Computed values

Compound, Space group, Case, Theory, Remark, Result
Os, P63/mmc, Fe on Os's site, PBEsol on r2SCAN geometries, not checked against measurements, solution energy (against bulk Fe) 0.17 eV
"In-Ga-Zn oxide (amorphous, 5:1:3 metal atomic ratio)", -, "O atom (bonded to 4 In; 2.97 Å from the defect) at interstitial H (charge +1; as a hydroxyl; nearest metals Zn at 2.6 Å, In at 2.6 Å, In at 2.7 Å, In at 2.7 Å and In at 2.8 Å)", HSE06 on r2SCAN geometries, such values missed their lab check; a learned potential made the glass, quadrupole coupling C_Q of ¹⁷O 1.83 MHz
α-cristobalite SiO2(101) with 4.9 single silanols per nm², -, "etch step (*O)3Si(OH) + HF(g) + NH3(g) → (*O)3SiF + H2O(g) + NH3(g) (HF replacing OH, with NH3 as the proton's relay), 1.63 nm² cell", ωB97M-V//r2SCAN+rVV10, not checked against measurements; a proton is already shared or passed in the adsorbed state; other bonds change too, co-adsorption energy of both molecules before reaction (negative if bound) -1.58 eV
"loss of a C atom from CCF* to the Ir(100) surface, leaving CF* + C*", -, -, r2SCAN+rVV10//rev-vdW-DF2, the same calculation in rev-vdW-DF2 missed its lab check, activation barrier from the adsorbed reactant 0.96 eV
(0001)-oriented β-Si3N4 with 6.0 NH2 and 6.0 NH surface species per nm², -, "band of the symmetric N-H stretch of weakly hydrogen-bonded NH2 bonded to Si (one mode per cell) at the reacting site after the step N-H* + Si(nPr)(OMe)3 → N-Si(nPr)(OMe)2* + MeOH, supercell cross-section 1.5 nm²", r2SCAN+rVV10, such values missed their lab check in r2SCAN+rVV10; the product may have lower forms; rough for a hydrogen-bonded group, anharmonic wavenumber (Morse estimate) 3325 cm-1
single Sn adatom on clean AlN(10-10), -, -, r2SCAN+rVV10, -, distance to the nearest N atom (at the easiest hop's saddle) 2.15 Å; height above the clean surface's outermost atom (at the easiest hop's saddle) 1.90 Å; Bader charge (at the easiest hop's saddle) 0.23 e; magnitude of its Hirshfeld spin moment (at the easiest hop's saddle) 0.00 μB
oxygen interstitial close to the amorphous Al2O3/amorphous InGaZnO4 interface, -, "3.0 Å from interface 2 on the amorphous InGaZnO4 side, bonds to 1 In, 1 O, 1 Zn in charge state 0 and to 1 Al, 2 In, 1 Zn in charge state -2", hybrid DFT (HSE06), one site in one model, "net spin moment (charge state 0) 0.00 μB; length of the O atom's shortest bond, to O (charge state 0) 1.428 Å; intrinsic atomic orbital (IAO) charge of the O atom (charge state 0) -0.56 e"
2H-MoS2 (P63/mmc) with Sb on 6.25% of the S sites (2.3×10²¹ cm⁻³), -, "bulk layered crystal, periodic array of neutral dopants, at the undoped r2SCAN+rVV10 lattice, no spin-orbit coupling", LAK on r2SCAN+rVV10 geometries, not checked against measurements; its carriers are neither clearly free nor bound, magnetic moment per dopant 0.80 μB; magnetic moment on Sb 0.18 μB; magnetic moment on Sb's neighbors 0.24 μB